Simulation summary

| Crystal | Functional | Longitudinal acoustic velocity (polycrystalline average) [km s⁻¹] | Polycrystalline transverse sound velocity [km s⁻¹] | θ_D^el [K] |
|---|---|---|---|---|
| CaRu4Sb12 skutterudite | DFT-PBEsol | 4.459 | 2.336 | 267.8 |